Simulation summary

[DD-r2SCAN] monoclinic HfO2 (P21/c), F on O's site next to In on Hf's site, on the O site with 3 Hf neighbours at a mean 2.08 Å, net spin 1 μB at charge +1 and 0 μB at charge 0 (remark: such values missed their lab check): effective phonon energy (charge +1, along the +1/0 configuration coordinate) = 27 meV, relaxation energy (charge 0, from the geometry of charge +1) = 1.34 eV, Huang Rhys factor (charge 0, from the geometry of charge +1) = 39, effective phonon energy (charge 0, along the +1/0 configuration coordinate) = 30 meV, emission width at 0 K (electron capture at charge +1) = 0.54 eV
[HSE] ordered Hf0.5Zr0.5O2 (Pc), pair made of an oxygen-site vacancy and yttrium on the zirconium site (V_O–Y_Zr), O position, neighbour shell 1 Hf + 2 Zr averaging 2.11 Å, spin moment 1 μB at q = +2, 0 μB at q = +1 (remark: such values missed their lab check): effective phonon energy (charge +2, along the +2/+1 configuration coordinate) = 27 meV, relaxation energy (charge +1, from the geometry of charge +2) = 1.48 eV, Huang Rhys factor (charge +1, from the geometry of charge +2) = 42, effective phonon energy (charge +1, along the +2/+1 configuration coordinate) = 31 meV, emission width at 0 K (electron capture at charge +2) = 0.61 eV